{"compound": "Pm-3m HoRh(100) on Pmn21 AgCd2GaS4(100)", "method": "r²SCAN+rVV10", "remark": "this method failed a lab check: work of separation", "work per unit area to separate the interface into two free surfaces [J/m^2]": 2.26}
{"compound": "Fm-3m Rh(111) on Fm-3m VH2(111)", "method": "r²SCAN+rVV10", "work per unit area to separate the interface into two free surfaces [J/m^2]": 3.48, "minimum interfacial distance [angstrom]": 1.88, "work function of the film minus that of the substrate [eV]": 0.783}
{"compound": "cubic SrTiO3(100)/tetragonal BiOI(001) stack", "method": "r²SCAN+rVV10", "work per unit area to separate the interface into two free surfaces [J/m^2]": 0.405, "minimum interfacial distance [angstrom]": 3.15, "dipole-induced potential shift at the interface [eV]": 0.773}
{"compound": "tetragonal CaHCl(001)/cubic Rb2S(110) stack", "method": "r²SCAN+rVV10", "work per unit area to separate the interface into two free surfaces [J/m^2]": 0.212, "minimum interfacial distance [angstrom]": 3.25, "dipole-induced potential shift at the interface [eV]": 0.542}
{"compound": "ferroelectric orthorhombic ZrO2(110)/cubic SrS(100) stack", "method": "r²SCAN+rVV10", "work per unit area to separate the interface into two free surfaces [J/m^2]": 0.896, "minimum interfacial distance [angstrom]": 2.35, "dipole-induced potential shift at the interface [eV]": -0.0671}
{"compound": "monoclinic Ni5Ge3(100)/cubic TiN(100) stack", "method": "r²SCAN+rVV10", "work per unit area to separate the interface into two free surfaces [J/m^2]": 2.30, "minimum interfacial distance [angstrom]": 1.87, "work function of the film minus that of the substrate [eV]": 2.03}
{"compound": "cubic SrTiO3(100)/tetragonal Cu2CdSnS4(001) stack", "method": "r²SCAN+rVV10", "work per unit area to separate the interface into two free surfaces [J/m^2]": 0.880, "minimum interfacial distance [angstrom]": 1.93, "dipole-induced potential shift at the interface [eV]": 0.0889}
{"compound": "monoclinic As2Se3(010)/β-KBiS2(10-14) stack", "method": "r²SCAN+rVV10", "work per unit area to separate the interface into two free surfaces [J/m^2]": 0.364, "minimum interfacial distance [angstrom]": 3.18, "dipole-induced potential shift at the interface [eV]": 0.566}
{"compound": "Co(0001)/rhombohedral trifluoride-type AlF3(01−12)", "method": "r²SCAN+rVV10", "remark": "this method failed a lab check: a work of adhesion's change between two substrates", "reversible work per unit area to separate the interface into two free surfaces [J/m^2]": 0.450, "min(W_sep, 2γ_metal) [J/m^2]": 0.448, "equilibrium contact angle [deg]": 145}
{"compound": "R-3m CdCN2(01-12) on F-43m InP(110)", "method": "r²SCAN+rVV10", "work per unit area to separate the interface into two free surfaces [J/m^2]": 0.562, "minimum interfacial distance [angstrom]": 1.78, "dipole-induced potential shift at the interface [eV]": -0.587}
{"compound": "fcc Al(110)/zircon-type YVO4(100) stack", "method": "r²SCAN+rVV10", "remark": "this method failed a lab check: work of separation", "work per unit area to separate the interface into two free surfaces [J/m^2]": 0.823}
{"compound": "Heusler Co2MnSn(111)/hexagonal GaS(0001) stack", "method": "r²SCAN+rVV10", "remark": "this method failed a lab check: work of separation", "work per unit area to separate the interface into two free surfaces [J/m^2]": 0.902}
{"compound": "hexagonal Ti5Si3(0001)/hexagonal YGa2(0001) stack", "method": "r²SCAN+rVV10", "work per unit area to separate the interface into two free surfaces [J/m^2]": 3.45, "minimum interfacial distance [angstrom]": 2.55, "work function of the film minus that of the substrate [eV]": -1.61}
{"compound": "P4/nmm LaOBr(001) on P42/mnm TiO2(100)", "method": "r²SCAN+rVV10", "work per unit area to separate the interface into two free surfaces [J/m^2]": 0.194, "minimum interfacial distance [angstrom]": 3.13, "dipole-induced potential shift at the interface [eV]": -0.211}
{"compound": "monoclinic AlWO4(20-1)/TiO2(110) (P42/mnm) stack", "method": "r²SCAN+rVV10", "work per unit area to separate the interface into two free surfaces [J/m^2]": 2.24, "minimum interfacial distance [angstrom]": 1.83, "dipole-induced potential shift at the interface [eV]": 0.0868}
{"compound": "α-Ti3AlC2(0001)/fcc Au(111) stack", "method": "r²SCAN+rVV10", "work per unit area to separate the interface into two free surfaces [J/m^2]": 4.24, "minimum interfacial distance [angstrom]": 2.66, "work function of the film minus that of the substrate [eV]": -0.386}
{"compound": "I4/mmm WSi2(001) on Fm-3m SrO(100)", "method": "r²SCAN+rVV10", "remark": "this method failed a lab check: work of separation", "work per unit area to separate the interface into two free surfaces [J/m^2]": 1.09}
{"compound": "trigonal Sm2O2S(01-11)/orthorhombic AlInN2(100) [wurtzite (11-20)] stack", "method": "r²SCAN+rVV10", "work per unit area to separate the interface into two free surfaces [J/m^2]": 1.81, "minimum interfacial distance [angstrom]": 1.82, "dipole-induced potential shift at the interface [eV]": -1.66}
{"compound": "cubic V3Sb(110)/monoclinic As2Se3(010) stack", "method": "r²SCAN+rVV10", "remark": "this method failed a lab check: work of separation", "work per unit area to separate the interface into two free surfaces [J/m^2]": 4.28}
{"compound": "tetragonal Nb3B2(110)/trigonal V6C5(0001) stack", "method": "r²SCAN+rVV10", "work per unit area to separate the interface into two free surfaces [J/m^2]": 5.14, "minimum interfacial distance [angstrom]": 2.09, "work function of the film minus that of the substrate [eV]": -0.714}
{"compound": "Pnma Mg2SiO4(100) on P63/mmc WSe2(0001)", "method": "r²SCAN+rVV10", "work per unit area to separate the interface into two free surfaces [J/m^2]": 0.450, "minimum interfacial distance [angstrom]": 2.69, "dipole-induced potential shift at the interface [eV]": 0.0528}
{"compound": "CsCl-type SmRh(111)/rhombohedral YOF(0001) stack", "method": "r²SCAN+rVV10", "remark": "this method failed a lab check: work of separation", "work per unit area to separate the interface into two free surfaces [J/m^2]": 0.774}
{"compound": "tetragonal BaZrN2(001)/tetragonal Cu2CdGeSe4(001) stack", "method": "r²SCAN+rVV10", "work per unit area to separate the interface into two free surfaces [J/m^2]": 1.10, "minimum interfacial distance [angstrom]": 1.90, "dipole-induced potential shift at the interface [eV]": -2.24}
{"compound": "cubic HfN(100)/β-Lu2Si2O7(110) stack, fit 2", "method": "r²SCAN+rVV10", "remark": "this method failed a lab check: work of separation", "work per unit area to separate the interface into two free surfaces [J/m^2]": 1.77}
{"compound": "cubic SrO(100)/orthorhombic BaGeO3(001) stack", "method": "r²SCAN+rVV10", "work per unit area to separate the interface into two free surfaces [J/m^2]": 0.579, "minimum interfacial distance [angstrom]": 2.54, "dipole-induced potential shift at the interface [eV]": 0.204}
{"compound": "triclinic CaGe2O5(10-1)/monoclinic Y2Si2O7(110) stack", "method": "r²SCAN+rVV10", "work per unit area to separate the interface into two free surfaces [J/m^2]": 1.35, "minimum interfacial distance [angstrom]": 1.94, "dipole-induced potential shift at the interface [eV]": 2.21}
{"compound": "cubic LaZn(100)/cubic FeCo(110) stack", "method": "r²SCAN+rVV10", "work per unit area to separate the interface into two free surfaces [J/m^2]": 3.11, "minimum interfacial distance [angstrom]": 2.38, "work function of the film minus that of the substrate [eV]": -0.931}
{"compound": "brownmillerite Ba2In2O5(100)/PbFCl-type CaHBr(001) stack", "method": "r²SCAN+rVV10", "work per unit area to separate the interface into two free surfaces [J/m^2]": 0.479, "minimum interfacial distance [angstrom]": 2.30, "dipole-induced potential shift at the interface [eV]": -0.756}
{"compound": "I41/amd Sn(110) on P4/nmm PaAs2(001)", "method": "r²SCAN+rVV10", "work per unit area to separate the interface into two free surfaces [J/m^2]": 1.06, "minimum interfacial distance [angstrom]": 2.94, "work function of the film minus that of the substrate [eV]": -0.0961}
{"compound": "Fm-3m HoTe(100) on F-43m ZnTe(100)", "method": "r²SCAN+rVV10", "remark": "this method failed a lab check: work of separation", "work per unit area to separate the interface into two free surfaces [J/m^2]": 0.890}
{"compound": "α-B6O(01-12)/α-Cr2O3(01-12) stack", "method": "r²SCAN+rVV10", "work per unit area to separate the interface into two free surfaces [J/m^2]": 3.05, "minimum interfacial distance [angstrom]": 1.45, "dipole-induced potential shift at the interface [eV]": 1.62}
{"compound": "fcc Pt(111)/hexagonal TiB2(10-11) stack", "method": "r²SCAN+rVV10", "work per unit area to separate the interface into two free surfaces [J/m^2]": 4.43, "minimum interfacial distance [angstrom]": 2.08, "work function of the film minus that of the substrate [eV]": 1.18}